aluminum nitride, nearest-neighbor Zn_{Al}–Zn_{Al} pair, charge +1, spin 3/2, about Cs symmetry, nucleus: Zn with 4 N at 1.93 to 2.17 Å, part of the defect, 2.17 Å from the atom with the most spin, mean of 2 alike
functional: PBEsol on HSE06 geometries
remark: the isotropic part lacks core polarization
⁶⁷Zn Fermi contact parameter a: -13.8 MHz
⁶⁷Zn dipolar hyperfine coupling T (A∥ = a_iso + 2T): -1.61 MHz

threefold-coordinated Ga atom with one dangling bond and three N neighbours, near the interface between SiO2 and the polar faces of GaN, 0.7 Å into the GaN from interface 1, the Ga face, (0001), of GaN against SiO2, total charge 0, reaction: Ga• + H2S → Ga-SH + H
functional: DFT-r2SCAN
remark: one path at one site in one model; the released atom ends up bonded, not free; not checked against measurements
energy of the initial state with respect to the neutral dangling bond plus free H2S: 0.07 eV
EFS relative to neutral DB + H2S(g): 0.74 eV

bilayer of GaSe-type Ga2SSe (S-Ga-Ga-Se from the bottom) on GaS sliding from AbbA BccB to AbbA CaaC stacking, sites lettered from the bottom, anions in capitals, strained to a common lattice
functional: optB86b-vdW
remark: not checked against measurements
a: 3.636 Å
change in the potential step ΔV = V(vacuum above) − V(vacuum below): 25.6 mV
switchable 2D polarization (half the absolute change in out-of-plane dipole moment per unit area): 0.113 pC/m

amorphous Al2O3 film with TaN(001) top and bottom electrodes, Al atom (bonded to 6 O at 1.83 to 2.06 Å; 5.4 Å into the amorphous Al2O3 from the electrode's outer plane) in a stack
functional: DFT-r2SCAN
remark: one small model of the interface; the stack has a lower, rebuilt form
Bader charge on Al in the ground state: 2.60 e
occupancy gain of the atom carrying the core hole (states within about ±1 eV of EF): 0.06